1. orthorhombic ZrIBr2 (Ama2), Te_I defect, 1 out of 8: HSE06+D3(BJ) (remark: doubtful: the cells may differ in a second way, such as a distortion that only some of them made, so their differences needn't come from the stated change) substitution energy 0.68 eV
2. monoclinic Mg3CdSn2O8 (C2/m), Al_Sn defect, 1 out of 4: r²SCAN net spin moment of the cell 1 μB, largest spin moment on one atom 0.220 μB
3. hexagonal NbNi3 (P6_3/mmc): LDA density of states within about 0.4 eV of the Fermi level 0.610 states/eV per atom
4. orthorhombic UAu2Al2 (Cmme), La_U defect, 1 out of 6: PET-OMat-S (machine-learned potential) (remark: not the ground state; doubtful) substitution energy -2.10 eV
5. Sr2PdAg, thin (110)-oriented layer, about 13 Å thick, with lithium in place of the outermost silver: PBEsol mean distance to the nearest neighbour 3.078 Å, height between the outermost atoms 11.11 Å, distance from a replaced site to the nearest atom of the rest of the film 3.172 Å
6. Mg3CdZnS3Se2 (Cm): PBEsol energy of mixing from Cd4ZnS3Se2 and Mg4ZnS3Se2 in the Cm structure 4.519 meV/atom
7. tetragonal Au3InSb2 (I4/mmm), (001) facet, thickness t = 8.6 Å: HSE06 calculated band gap 0.00 eV
8. monoclinic Cd2Hg3Zn2Te7 (Cm): HISS (remark: doubtful) calculated widest gap near the Fermi level 0.856 eV
9. orthorhombic HgZn4STe4 (Imm2), (100) facet, thickness t = 6.4 Å: PBEsol electron affinity 3.76 eV
10. trigonal BaInCrF6 (P3m1), Cd_In defect, 1 out of 6: PBEsol+DMFT largest lasting moment of a d shell in the paramagnet 2.932 μB, largest instantaneous moment of a d shell 3.012 μB
11. orthorhombic SrCaSe3S (Aem2): PBEsol volume 24.3 Å³/atom
12. PtV2Te6, neutral Te vacancy (next to 1 Pt and 2 V) in a sheet, 27-atom cell, from the pure elements: PBEsol formation energy 1.42 eV
13. TiMnTe4 (P-3m1), Nb substituting for Ti, 1 in 4: HSE06 (remark: doubtful) net spin moment of the cell 12.06 μB
14. hexagonal MnAu3 (P6_3/mmc), (0001) facet, thickness t = 7.0 Å: r²SCAN (remark: not the ground state) work function 4.74 eV
15. tetragonal Ta3Ge2 (P4/mbm), (100) facet, thickness t = 13.6 Å: WC density of states within about 0.2 eV of the Fermi level 0.511 states/eV per atom
16. orthorhombic Hf3Zr2MnGaSb2 (Amm2): PBEsol density of states within about 0.4 eV of the Fermi level 0.606 states/eV per atom, spin polarisation near the Fermi level 15.66 %, shear modulus (Hill average) 44.81 GPa, Young's modulus (Hill average) 118.4 GPa, highest zone-centre vibration of the computed cell 275.2 cm⁻¹, largest spin moment on one atom 3.645 μB
17. cubic Mo3Zn (Pm-3n), Vac_Mo⁰ defect, simulation box of 32 atoms: vdW-DF2 density of states within about 0.4 eV of the Fermi level 0.767 states/eV per atom
18. MgLa2Y (P4mm), (110) surface, 5.2 Å film: MS-B86bl (remark: doubtful: it includes the strain energy of another functional's geometry) surface energy 0.77 J/m2
19. orthorhombic KCaClBr2 (Cmcm), (100) facet, thickness t = 8.4 Å: HISS+SOC calculated smallest direct gap 5.141 eV
20. CsRb3Sr4Sb4 (I4mm): HSE06 mean electron effective mass 0.23 m_e
21. monoclinic Mg3Cd2Zn2O7 (Cm), Ni_Zn defect (site 1 of 2), 1 out of 6: DD-RSH-CAM calculated gap between filled and empty levels 3.739 eV, net spin moment of the cell 2 μB, largest spin moment on one atom 1.856 μB
22. monoclinic Ge2ZrF8 (C2/m), freestanding sheet, 2-layer slab: HSE06 calculated smallest direct gap 5.909 eV
23. orthorhombic ScTeSe (Cmcm), (010) facet, thickness t = 7.2 Å: r2SCAN+rVV10 surface energy 0.81 J/m2
24. Cd5S2Se3 (C2), neutral S-on-Se antisite (site 2 of 2), 40-atom cell, from the pure elements: optB88-vdW (remark: doubtful: it includes the strain energy of another functional's geometry) formation energy -0.54 eV